Q: What does r2SCAN+rVV10, from the Fermi surface give for Ag3TeSe4 (Cmmm)?
A: The directionally averaged Drude plasma energy is 4.30 eV.